Simulation summary

HSE06 at r2SCAN's lattice gives Zn on a lattice site next to the F interstitial in Si (charge -1, C1 symmetry, local vibrational mode: the only one, mainly a stretch of Si-F) a harmonic wavenumber for a supercell of 64 lattice sites with single-k-point sampling of 793 cm⁻¹.